Computed values

Q: What does DFT (r2SCAN) give for the (110) surface of La2Ni2In (P4/mbm) (ending in La over 2 In and, on the other side, ending in Ni over La2Ni2)?
A: The surface energy γ̄ (mean of top and bottom surfaces) is 1.02 J m-2 and the average isotropic surface stress (positive = tensile) is 0.9 N/m.

Q: What does DFT (r2SCAN) give for W at the Hf position in o-HfO2 (Pca21) (remark: some electrons of W_Hf(-4) may be the host's own)?
A: The metastable charge-state transition level (−4/−5) referenced to the VBM is 4.99 eV.

Q: What does DFT (r2SCAN) give for a Ba2PtO3(110) slab (Immm) (a half layer of O termination above Ba2PtO2)?
A: The workfunction is 3.64 eV.

Q: What does r2SCAN with HSE06 band edges give for Nb on W's site in Sr3WO6 (R-3) (site 3b at 0 0 0.5)?
A: The spectral width of the emission at room temperature (e⁻ capture, initial q = 0) is 0.69 eV.

Task: estimate the DFT (r2SCAN) result for a FeTi4S8(20-1) slab (C2/m) (a half layer of Fe termination above 4 S).
Answer: workfunction 4.73 eV

Q: What does r2SCAN+U give for a (01-1) slab of W2O2(PO4)(P2O7) (P-1) (O termination above O (out of 3 O), WOP, O, 2 O (out of 3 O) and O, from the bulk band edges)?
A: The electron affinity (EA) is 7.10 eV.

Task: estimate the DFT (r2SCAN) result for a Zn3BeS4(110) slab (P-43m) (S termination above 2 Zn, from the bulk band edges).
Answer: ionization potential 6.36 eV

Q: What does hybrid DFT (HSE06) give for Al on Zr's site in orthorhombic CaZrO3 (Pnma)?
A: The charge-state transition level (+3/+1) referenced to the VBM is 1.17 eV, the charge-state transition level (+3/+1) under the CBM is 4.49 eV, the charge-state transition level (+1/−1) referenced to the VBM is 1.23 eV and the charge-state transition level (+1/−1) under the CBM is 4.43 eV.

Task: estimate the DFT (r2SCAN) result for the (0001) surface of LiVS2 (P-3m1) (ending in half a plane of Li over S).
Answer: workfunction 2.70 eV

Task: estimate the r2SCAN with HSE06 band edges result for P on S's site in rock-salt MgS (Fm-3m) (in the growth that favours it most).
Answer: formation energy in the +3 charge state with the Fermi level at the valence band maximum -0.67 eV, formation energy in the +2 charge state with the Fermi level at the valence band maximum 0.16 eV, formation energy in the +1 charge state with the Fermi level at the valence band maximum 0.76 eV, formation energy in the 0 charge state with the Fermi level at the valence band maximum 1.50 eV and formation energy in the -1 charge state with the Fermi level at the valence band maximum 2.87 eV

Task: estimate the DFT (r2SCAN) result for an Ag4InP10(10-11) slab (R3m) (Ag2InP termination above 3 P).
Answer: workfunction 4.36 eV

Q: What does DFT (r2SCAN) give for the (101) surface of Li2AuSn2 (I41/amd) (ending in Li over Au)?
A: The average surface stress (f_xx + f_yy)/2 (positive in tension) is 0.4 N/m.

Q: What does r2SCAN+rVV10 give for Ag2BeSnTe4 (I-42m)?
A: The nearest-neighbour bond length d(Be–Te) is 2.47 angstrom, the nearest-neighbour bond length d(Ag–Te) is 2.75 angstrom and the nearest-neighbour bond length d(Sn–Te) is 2.81 angstrom.

Q: What does hybrid DFT (HSE06) give for an AgCuIn2Te2Se2(110) slab (C2) (Ag termination above Se, from the bulk band edges)?
A: The ionization potential is 5.40 eV.

Task: estimate the r2SCAN with HSE06 band edges result for Cl at the O position in KTaP2O6(P2O7) (P212121) (site 4a at 0.1 0.4 0.92) (remark: further charges may be stable).
Answer: charge-state transition level (+1/0) referenced to the VBM 3.90 eV and charge-state transition level (+1/0) under the CBM 1.53 eV

Q: What does DFT (r2SCAN) give for the (010) surface of Ni8GeSi7 (P-1) (ending in Ni over Si, Ni, Si and Ge)?
A: The workfunction is 4.79 eV.